DFT results

| formula | space group | system | functional | remark | result |
|---|---|---|---|---|---|
| beta-trisilicon tetranitride | - | As on the N site, 6h N site, q = -2, As off-site, no free-carrier scattering, 1×10²⁰ cm⁻³ | HSE06 (partly with r2SCAN force constants) + T-matrix and Boltzmann transport | the same calculation in r2SCAN missed its lab check on dopants that give free carriers; the defect's scattering is probably a little low; may not be converged in the phonon mesh; this method makes the pure crystal's conductivity far too high | lattice thermal conductivity at 300 K (perpendicular to c) 52.8 W/(m K); lattice thermal conductivity at 300 K (along c) 81.0 W/(m K) |
| HfZrO4 (hafnium zirconate) | Pc | La–vacancy complex (La_Hf–V_O), polar orthorhombic phase, Hf and Zr in alternate (001) planes, charge +2, spin 1/2, on the O site with 2 Hf and 1 Zr at a mean 2.11 Å, about C1 symmetry, nucleus: Zr with 7 O at 2.05 to 2.23 Å, 3.16 Å from the atom with the most spin | r2SCAN on HSE06 geometries | the defect's images may have set the spin's place; the isotropic part lacks core polarization; in a test radical the isotropic part was over 25% off the all-electron value | axial ⁹¹Zr hyperfine coupling b (A∥ = a + 2b) -0.35 MHz |
| one additional C atom incorporated in an amorphous Ta75Si25 matrix | - | one cell, ground-state site, nearest neighbors Ta at 2.15, 2.16, 2.16, 2.18, 2.23 and 2.30 Å | r²SCAN | a learned potential made the glass | vibrational frequency of C in the fixed host (lowest of three modes) 548 cm⁻¹; vibrational frequency of C in the fixed host (middle of three modes) 627 cm⁻¹; vibrational frequency of C in the fixed host (highest of three modes) 673 cm⁻¹ |
| Pmc21 MgZnO2 doped with 2.6×10^21 cm^-3 In on Zn sites (12.5% substitution) | - | ordered alloy, neutral dopants in a periodic supercell, undoped r2SCAN lattice parameters, without SOC | LAK on r2SCAN geometries | not checked against measurements | number of free electrons per dopant 1 |
| monoclinic gallia | - | Be–Cl complex (Be_Ga–Cl_O), charge +1, spin 1/2, on the Ga site with 4 O at a mean 1.84 Å and the O site with 3 Ga at a mean 1.91 Å, about C1 symmetry, nucleus: Ga with 6 O at 1.91 to 2.10 Å, 2.1 Å from the atom with the most spin | r2SCAN on HSE06 geometries | - | net spin on the atom (in its Voronoi cell) -0.005 electrons |
| aqueous-phase [Mg(HSO4)(H2O)5]+ | - | octahedral, singlet, ligand bound by 1 sulfuryl O, protonated at sulfuryl O; ligand, in any protonation state: sulfate | ωB97M-V/SMD//B3LYP-D4 with no outer waters | - | HOMO energy -10.821 eV; LUMO energy (may be a diffuse state) 0.381 eV; continuum solvation energy -498.4 kJ/mol; dipole moment (about the center of mass) 27.14 D |
| bare GaN(10-10) | - | band of the symmetric C-H stretch of CH3 bonded to Si (the lower in wavenumber of 2 such; one mode per cell) at the reacting site after the step SiMe3(NMe2) → SiMe3* + NMe2*, 1.0 nm² cell | GGA-PBEsol | not checked against measurements; the product may have lower forms | infrared intensity (per cell, field normal to the surface) 12 km/mol |
| C2(ads) on Ni2Al3(10-11) with Al termination | - | - | RPBE//rev-vdW-DF2 | the same calculation in rev-vdW-DF2 missed its lab check | formation energy (against CH4(g) and H2(g)) 4.04 eV |